Calculated properties

[r2SCAN] monoclinic hafnium oxide, nearest-neighbor N_{O}–Si_{Hf} pair (remark: some electrons of N_O–Si_Hf(-2) may be the host's own): binding energy (positive if they attract) (N_O(-1) + Si_Hf(-1) → N_O–Si_Hf(-2)) = -0.20 eV